DFT results

Formula  Symmetry  Functional  Remark  Net magnetic moment [μB per atom]
LuYGe₂  No. 38  r²SCAN  -  0.00
Rb₂V₄₀Sb₁₁Se₄Br₂  No. 44  r2SCAN+rVV10  the magnetic order is undecided  0.02
Zr3PbC2  P63/mmc  r²SCAN  -  0.00
Co19Si8B4  C2  r²SCAN  -  0.52
YBiSc₂(BO₃)₄  No. 1  r²SCAN  -  0.00
Si₂O₃Cl₂  No. 5  r2SCAN+rVV10  -  0.00
Sr₂Sc₇Hf₂In₃C₃O₂  No. 99  r²SCAN  -  0.00
KNaSi2  I41/acd  r²SCAN  -  0.00
NaV₁₁S₂  No. 123  r²SCAN  -  0.00
NH₄Cd₂F₅  No. 62  r²SCAN  -  0.00
YPa₃N₆  No. 206  r²SCAN  -  0.00
Sc₃Zr₄CuSi₅AsS₅  No. 63  r²SCAN  -  0.00
Eu₃GaO  No. 63  r²SCAN  -  0.00
Nb₄MoSi₃  No. 140  r²SCAN  -  0.00
Pd5Sb3  C2/c  r²SCAN  -  0.00
Ta₉N₄  No. 166  r²SCAN  -  0.00
Pt₂Sn₂GeTe₂  No. 216  r2SCAN+rVV10  -  0.00
LuBiO4  P4/nbm  HSE06+D3  -  0.00
Zr₅TiNi₆As₅P  No. 11  r²SCAN  -  0.00
NiSe  Cmcm  r²SCAN  -  0.00
CsTa₁₈Nb₄S₄  No. 123  r²SCAN  -  0.00
ordered Hf₀.₅Ti₀.₅NbC₂  No. 119  r²SCAN  -  0.00
stibioclaudetite (SbAsO₃)  -  r2SCAN+rVV10  -  0.00
MgZnO2  Pmmn  r²SCAN  -  0.00